Simulation summary

Q: What does HSE06 hybrid DFT give for S at the O position in quartz (SiO₂) (No. 154) (in its lowest form at each charge) (remark: not checked against measurements)?
A: The change in defect formation energy at -1.5% volumetric strain under hydrostatic deformation, charge state 0 is 62 meV, the change in defect formation energy at +1.5% volumetric strain under hydrostatic deformation, charge state 0 is -58 meV, the formation enthalpy change of the defect in charge state 0 with -2% equibiaxial strain in the (001) plane is 164 meV, the formation enthalpy change of the defect in charge state 0 with +2% equibiaxial strain in the (001) plane is -149 meV, the change in defect formation energy at -1% strain under uniaxial stress along [100] for charge state 0, most favorable orientation is 24 meV and the change in defect formation energy at +1% strain under uniaxial stress along [100] for charge state 0, most favorable orientation is -58 meV.

Task: estimate the HSE06 hybrid DFT result for F at the O position adjacent to a missing O atom in θ-Al₂O₃ (in its lowest form at each charge) (remark: not checked against measurements).
Answer: ΔE^f (q = +1, E_F = E_v, hydrostatic, ΔV/V_0 = -1.5%) -16 meV, ΔE^f (q = +1, E_F = E_v, hydrostatic, ΔV/V_0 = +1.5%) 6 meV, change in defect formation energy at -2% biaxial strain in the (001) plane for charge state +1, with the Fermi level at the VBM -104 meV, change in defect formation energy at +2% biaxial strain in the (001) plane for charge state +1, with the Fermi level at the VBM 55 meV, ΔE_f (q = +1, E_F = E_VBM) at -1% strain under uniaxial stress along [100] 14 meV and ΔE_f (q = +1, E_F = E_VBM) at +1% strain under uniaxial stress along [100] -23 meV

Task: estimate the HSE06 hybrid DFT result for W at the Hf position adjacent to a missing Hf atom in monoclinic HfO₂ (in its lowest form at each charge) (remark: the supercell may bias an open shell's anisotropy; not checked against measurements).
Answer: ΔE^f (q = -3, E_F = E_v, hydrostatic, ΔV/V_0 = -1.5%) 53 meV, ΔE^f (q = -3, E_F = E_v, hydrostatic, ΔV/V_0 = +1.5%) -28 meV, change in defect formation energy at +2% biaxial strain in the (001) plane for charge state -3, with the Fermi level at the VBM -338 meV, ΔE_f (q = -3, E_F = E_VBM) at -1% strain under uniaxial stress along [100] 132 meV and ΔE_f (q = -3, E_F = E_VBM) at +1% strain under uniaxial stress along [100] -141 meV

Task: estimate the DFT (PBEsol) result for Re on Ti's site in alpha-Ti (P63/mmc) (remark: this method missed its lab check).
Answer: formation energy relative to the unstrained crystal at -1.5% hydrostatic volume strain -42 meV, formation energy relative to the unstrained crystal at +1.5% hydrostatic volume strain 42 meV, formation energy relative to the unstrained crystal at -2% biaxial strain in the (001) plane -53 meV, formation energy relative to the unstrained crystal at +2% biaxial strain in the (001) plane 2 meV, strain-induced shift in formation energy for the lowest-energy defect orientation, uniaxial stress along [100], -1% strain -67 meV and strain-induced shift in formation energy for the lowest-energy defect orientation, uniaxial stress along [100], +1% strain -108 meV

Task: estimate the DFT (PBEsol) result for Al on Pt's site in Pt (Fm-3m) (remark: this method missed its lab check).
Answer: formation energy relative to the unstrained crystal at -1.5% hydrostatic volume strain -48 meV, formation energy relative to the unstrained crystal at +1.5% hydrostatic volume strain 42 meV, formation energy relative to the unstrained crystal at -2% biaxial strain in the (111) plane -38 meV, formation energy relative to the unstrained crystal at +2% biaxial strain in the (111) plane 63 meV, change in defect formation energy at -1% strain under uniaxial stress along [100] -5 meV and change in defect formation energy at +1% strain under uniaxial stress along [100] 5 meV

Task: estimate the HSE06 hybrid DFT result for As at the Si position in beta-Si₃N₄ (No. 176) (in its lowest form at each charge) (remark: not checked against measurements).
Answer: ΔE^f (q = +1, E_F = E_v, hydrostatic, ΔV/V_0 = -1.5%) 59 meV, ΔE^f (q = +1, E_F = E_v, hydrostatic, ΔV/V_0 = +1.5%) -58 meV, change in defect formation energy at -2% biaxial strain in the (001) plane for charge state +1, with the Fermi level at the VBM 152 meV, change in defect formation energy at +2% biaxial strain in the (001) plane for charge state +1, with the Fermi level at the VBM -142 meV, ΔE_form (-1% strain, uniaxial stress ∥ [100], q = +1, E_F at VBM, most stable orientation) 17 meV and ΔE_form (+1% strain, uniaxial stress ∥ [100], q = +1, E_F at VBM, most stable orientation) -23 meV

Q: What does DFT (PBEsol) give for B at the N position in WC-type TaN (remark: not checked against measurements)?
A: The formation energy relative to the unstrained crystal at -1.5% hydrostatic volume strain is 111 meV, the formation energy relative to the unstrained crystal at +1.5% hydrostatic volume strain is -113 meV, the formation energy relative to the unstrained crystal at -2% biaxial strain in the (001) plane is 304 meV, the formation energy relative to the unstrained crystal at +2% biaxial strain in the (001) plane is -306 meV, the change in defect formation energy at -1% strain under uniaxial stress along [100] is 53 meV and the change in defect formation energy at +1% strain under uniaxial stress along [100] is -54 meV.

Task: estimate the HSE06 hybrid DFT result for Si at the Zr position adjacent to a missing O atom in monoclinic ZrO₂ (in its lowest form at each charge) (remark: not checked against measurements).
Answer: ΔE^f (q = +2, E_F = E_v, hydrostatic, ΔV/V_0 = -1.5%) -39 meV, ΔE^f (q = +2, E_F = E_v, hydrostatic, ΔV/V_0 = +1.5%) -5 meV, change in defect formation energy at -2% biaxial strain in the (001) plane for charge state +2, with the Fermi level at the VBM -642 meV, change in defect formation energy at +2% biaxial strain in the (001) plane for charge state +2, with the Fermi level at the VBM 186 meV, ΔE_f (q = +2, E_F = E_VBM) at -1% strain under uniaxial stress along [100] -72 meV and ΔE_f (q = +2, E_F = E_VBM) at +1% strain under uniaxial stress along [100] 58 meV

Q: What does HSE06 hybrid DFT give for interstitial O in cubic Y2O3 (Ia-3) (in its lowest form at each charge) (remark: the supercell may bias an open shell's anisotropy; not checked against measurements)?
A: The ΔE^f (q = +1, E_F = E_v, hydrostatic, ΔV/V_0 = -1.5%) is 127 meV, the ΔE^f (q = +1, E_F = E_v, hydrostatic, ΔV/V_0 = +1.5%) is -126 meV, the change in defect formation energy at -2% biaxial strain in the (001) plane, most favorable orientation, charge state +1, Fermi level at the VBM is 122 meV, the change in defect formation energy at +2% biaxial strain in the (001) plane, most favorable orientation, charge state +1, Fermi level at the VBM is -159 meV, the ΔE_form (-1% strain, uniaxial stress ∥ [110], q = +1, E_F at VBM, most stable orientation) is 9 meV and the ΔE_form (+1% strain, uniaxial stress ∥ [110], q = +1, E_F at VBM, most stable orientation) is -69 meV.

Task: estimate the HSE06 hybrid DFT result for interstitial N next to interstitial O in 4H-SiC (P63mc) (in its lowest form at each charge) (remark: not checked against measurements).
Answer: ΔE^f (q = -1, E_F = E_v, hydrostatic, ΔV/V_0 = -1.5%) 371 meV, ΔE^f (q = -1, E_F = E_v, hydrostatic, ΔV/V_0 = +1.5%) -360 meV, change in defect formation energy at -2% biaxial strain in the (001) plane for charge state -1, with the Fermi level at the VBM 769 meV, change in defect formation energy at +2% biaxial strain in the (001) plane for charge state -1, with the Fermi level at the VBM -904 meV, ΔE_form (-1% strain, uniaxial stress ∥ [100], q = -1, E_F at VBM, most stable orientation) 22 meV and ΔE_form (+1% strain, uniaxial stress ∥ [100], q = -1, E_F at VBM, most stable orientation) -236 meV

Q: What does HSE06 hybrid DFT give for Al at the La position adjacent to F at the O position in hexagonal La₂O₃ (No. 164) (in its lowest form at each charge) (remark: the supercell may bias an open shell's anisotropy; unreliable, as a carrier is only weakly bound; not checked against measurements)?
A: The change in defect formation energy at -1.5% volumetric strain under hydrostatic deformation, charge state 0 is -20 meV, the change in defect formation energy at +1.5% volumetric strain under hydrostatic deformation, charge state 0 is -6 meV, the formation enthalpy change of the defect in charge state 0 with -2% equibiaxial strain in the (001) plane is -367 meV, the formation enthalpy change of the defect in charge state 0 with +2% equibiaxial strain in the (001) plane is 221 meV, the change in defect formation energy at -1% strain under uniaxial stress along [100] for charge state 0, most favorable orientation is -52 meV and the change in defect formation energy at +1% strain under uniaxial stress along [100] for charge state 0, most favorable orientation is -6 meV.

Q: What does HSE06 hybrid DFT give for Si at the Ga position in beta-Ga₂O₃ (in its lowest form at each charge) (remark: not checked against measurements)?
A: The ΔE^f (q = +1, E_F = E_v, hydrostatic, ΔV/V_0 = -1.5%) is -77 meV, the ΔE^f (q = +1, E_F = E_v, hydrostatic, ΔV/V_0 = +1.5%) is 73 meV, the change in defect formation energy at -2% biaxial strain in the (001) plane for charge state +1, with the Fermi level at the VBM is -116 meV, the change in defect formation energy at +2% biaxial strain in the (001) plane for charge state +1, with the Fermi level at the VBM is 212 meV, the ΔE_f (q = +1, E_F = E_VBM) at -1% strain under uniaxial stress along [100] is -3 meV and the ΔE_f (q = +1, E_F = E_VBM) at +1% strain under uniaxial stress along [100] is 3 meV.